Simulation summary

Compound  System  Theory  Remark  Energy required to break the bond at T = 0 K [eV]
the gas-phase dissociation tBuSH → tBu + SH  parent molecule: tert-butanethiol  PBE0-D3(BJ)//ωB97X-D3(BJ)  not checked against measurements  2.90
gas-phase dissociation AlMeI → AlMe + I  -  PBE0-D3(BJ)//ωB97X-D3(BJ)  not checked against measurements  2.36
the gas-phase dissociation NiCl2(cod) → NiCl2 + cod  cod: 1,5-cyclooctadiene  ωB97M-V//ωB97X-D3(BJ)  not checked against measurements  1.26
gas-phase dissociation Sb(iPr)Cl2 → SbCl2 + iPr  -  PBE0-D3(BJ)//ωB97X-D3(BJ)  not checked against measurements  2.20